Al4Pt2Ti (R-3m, rhombohedral) was studied in PET-OMat-S (machine-learned potential), where its lowest Γ-point phonon frequency excluding acoustic modes (imaginary reported as negative) equals 80.10 cm-1.
Sr2MgAg (P4/mmm) was studied in DFT (PBEsol), where its lowest Γ-point phonon frequency excluding acoustic modes (imaginary reported as negative) equals 71.76 cm-1.
Within PET-OMAD-S (machine-learned potential), AuAsTe (Cm, monoclinic) is found to have a lowest Γ-point phonon frequency excluding acoustic modes (imaginary reported as negative) of 85.47 cm-1.
Within DFT (PBEsol), InMoO4 (Cmmm, orthorhombic) is found to have a lowest Γ-point phonon frequency excluding acoustic modes (imaginary reported as negative) of -29.17 cm-1.
Within DFT (PBEsol), RhTlFr2F6 (Fm-3m, cubic) is found to have a lowest Γ-point phonon frequency excluding acoustic modes (imaginary reported as negative) of 45.18 cm-1.
Within r2SCAN meta-GGA, Al3Co4Fe (P4/mmm, tetragonal) is found to have a lowest Γ-point phonon frequency excluding acoustic modes (imaginary reported as negative) of 127.5 cm-1.
Within PET-OMat-S (machine-learned potential), Cr4GeC2As (P-6m2, hexagonal) is found to have a lowest Γ-point phonon frequency excluding acoustic modes (imaginary reported as negative) of 92.26 cm-1.
Within MACE-MPA-0 (machine-learned potential), Fe5Ga (C2/m) is found to have a lowest Γ-point phonon frequency excluding acoustic modes (imaginary reported as negative) of 136.3 cm-1.
Within DFT (PBEsol), V3CaO8 (C2/m, monoclinic) is found to have a lowest Γ-point phonon frequency excluding acoustic modes (imaginary reported as negative) of 92.81 cm-1.
RhCr8 (I4/mmm, tetragonal) was studied in PET-OMat-S (machine-learned potential), where its lowest Γ-point phonon frequency excluding acoustic modes (imaginary reported as negative) equals 119.7 cm-1.
Within DFT (PBEsol), CoTi6Se2 (P-62m, hexagonal) is found to have a lowest Γ-point phonon frequency excluding acoustic modes (imaginary reported as negative) of 148.5 cm-1.
Ni2PtCo (I4/mmm, tetragonal) was studied in DFT (PBEsol), where its lowest Γ-point phonon frequency excluding acoustic modes (imaginary reported as negative) equals 169.0 cm-1.